{"compound": "trigonal Ni3PtCo2", "space_group": "No. 156", "system": "under biaxial strain of -1.2% in the (0001) plane", "method": "MACE-MPA-0 (machine-learned potential)", "atomic volume [Å³/atom]": 11.9}
{"compound": "La2ScInO6", "space_group": "C2/m", "method": "SevenNet-l3i5 (machine-learned potential)", "heat of formation [eV atom⁻¹]": -3.00}
{"compound": "rhombohedral Sn2Pb2MgTe5", "space_group": "No. 160", "method": "DFT-r2SCAN", "atomic volume [Å³/atom]": 32.2}
{"compound": "orthorhombic Ni2Cd", "space_group": "No. 62", "method": "DFT-PBEsol", "K_0 [GPa]": 158}
{"compound": "monoclinic Lu2Ge2Te7", "space_group": "No. 12", "method": "r²SCAN-L", "remark": "doubtful: it includes the strain energy of another functional's geometry", "heat of formation [eV atom⁻¹]": -0.46}
{"compound": "tetragonal AuNiSb4", "space_group": "No. 123", "method": "DFT (LDA)", "remark": "doubtful: it includes the strain energy of another functional's geometry", "heat of formation [eV atom⁻¹]": 0.01}
{"compound": "HfPtS3Te", "space_group": "P3m1", "system": "+1.5% uniaxial strain along [0001]", "method": "r²SCAN+rVV10", "cell parameter a [angstrom]": 3.692, "length of lattice vector c [angstrom]": 11.80, "density [g/cm3]": 7.123, "⟨d_NN⟩ [angstrom]": 2.531, "smallest first-neighbour distance of hafnium [angstrom]": 2.545, "d_max from Hf to its first coordination shell [angstrom]": 2.564}
{"compound": "tetragonal CuRu9Fe2", "space_group": "No. 123", "system": "under biaxial strain of +1.5% in the (001) plane", "method": "MACE-MPA-0 (machine-learned potential)", "atomic volume [Å³/atom]": 13.5}